{"formula": "bismuth telluride Bi2Te3", "case": "two-dimensional crystal", "xc": "LAK", "lowest optical-branch frequency at the BZ center (negative for an imaginary mode) [1/cm]": 26.13}
{"formula": "dhcp Cu", "case": "+0.5% [11-20] uniaxial strain", "xc": "EAM (force field)", "lowest optical-branch frequency at the BZ center (negative for an imaginary mode) [1/cm]": 75.08}